Calculated properties

formula; symmetry; case; method; remark; result; experiment
cubic Co₂Ta; Fd3̄m, #227; -; GGA-PBEsol; -; "density of states within about 0.2 eV of the Fermi energy 1.410 states/eV per atom; spin polarisation in the vicinity of the Fermi level -14.97 %; highest spin magnetic moment among all atomic sites 0.283 Bohr magnetons"; -
monoclinic C₆H₁₀O₆; C2, #5; at 4 GPa; HSE06+D3; -; electron effective mass m* 5.76 m_0; -
tetragonal SSe₃Sn₅Te; I4mm, #107; lattice parameters set to Pb₅SSe₃Te values; HSE; -; computed minimum vertical band gap 0.489 eV; -
monoclinic In₂O₃; C2/m, #12; at 2 GPa; AM05; -; computed energy gap 0.6 eV; In2O3 (bixbyite, Ia-3) at ambient pressure: band gap = 2.9 eV
hexagonal Ge₂Hf₃Ni₃Si; P6̄2m, #189; ε_biax = +3.6% in the (101̄0) plane; r²SCAN; -; computed energy gap 0.0 eV; -
hexagonal CoCu₁₅; P6̄m2, #187; -; GGA-PBEsol; without LO-TO splitting; top zone-centre optical mode 267 1/cm; -
MnFe2MgN; P4/mmm; -1% biaxial strain in the (001) plane; GGA-PBEsol; -; net spin moment 0.8 μB per atom; -
NaScSe2; P3m1; on the lattice of CuScSe2; HSEsol; -; computed energy gap 2.6 eV; -
monoclinic C₃H₆CrN₂O₆; P2₁/m, #11; -; r2SCAN+rVV10; -; "unit-cell parameter b 6.349 Å; c 8.163 Å; mass density 2.024 g/cm^3; mean nearest-neighbour (NN) spacing 1.194 Å; lattice parameter β (conventional cell) 112.4 degrees"; -
Ti5VSn2O2; Amm2; -; GGA-PBEsol; -; density of states within about 0.2 eV of the Fermi energy 0.692 states/eV per atom; -
gamma-TeO2; P212121; -; rVV10; doubtful: it relaxed to a cell whose proportions differ from the given one's by over 8%; harmonic average of the effective mass of holes over crystal directions 2.592 m_0; -
monoclinic Na₂SbScTe₄; P2/m, #10; -; GGA-PBEsol; -; min. optical phonon freq. at Γ (imag. as negative) 41.70 1/cm; -
Al4SnSiTe2; I-4; -; HSE; -; "computed minimum vertical band gap 1.566 eV; harmonic average of the effective mass of holes over crystal directions 0.242 m_0"; -
fluorite TiO2; Fm-3m; -; r²SCAN; -; bulk elastic modulus 275 GPa; TiO2 (rutile, P42/mnm): bulk modulus = 211.5 GPa (adiabatic)
hexagonal Ge₂Mg; P6/mmm, #191; -; MS-B86bl; -; atomic volume 19 Å3/atom; -
orthorhombic ClOTl; Pmmn, #59; -; r2SCAN+D3(BJ); -; "polycrystalline shear modulus in the Voigt-Reuss-Hill approximation 16.59 GPa; polycrystalline Young's modulus (Hill) 42.26 GPa; Poisson's ratio (Hill) 0.274"; -
Li2MnGeSe4; I-42m; -; r²SCAN; -; bulk elastic modulus 39 GPa; -
tetragonal Ge₄PbS₃Te₂; I4mm, #107; -; HSE; -; computed energy gap 0.3 eV; -
tetragonal Au₁₂Cr₂Mo; I4/m, #87; -; GGA-PBEsol; -; atomic volume 16 Å3/atom; -
tetragonal Ba₂In₇Sn; P4̄m2, #115; -; r²SCAN; -; atomic volume 31 Å3/atom; -
trigonal H₆LiMnTl₂; P3̄m1, #164; at 2 GPa; DFT-LDA; -; "density of states within about 0.2 eV of the Fermi energy 0.315 states/eV per atom; spin polarisation in the vicinity of the Fermi level -87.85 %; highest spin magnetic moment among all atomic sites 1.492 Bohr magnetons; magnetocrystalline anisotropy per atom (positive favours an easy axis over an easy plane) -0.028 meV/atom; K_MCA (> 0 for an easy axis) -0.445 MJ/m³; atomic orbital magnetic moment (most magnetic element) 0.005 Bohr magnetons"; -
orthorhombic InSb; Cmcm, #63; ε_biax = +1% in the (100) plane; DFT-LDA; -; "density of states within about 0.4 eV of the Fermi energy 0.399 states/eV per atom; strain energy per atom 2.033 meV/atom; average of the two in-plane principal stresses (tension taken as positive) 1.115 GPa"; -
Sn2Re2Se5Te3; P3m1; -; GAM; doubtful: it includes the strain energy of another functional's geometry; heat of formation 0.3 eV atom⁻¹; -
tetragonal AsNpS; P4/nmm, #129; ε_biax = +1% in the (001) plane; DFT-LDA; -; net spin moment 1.2 μB per atom; -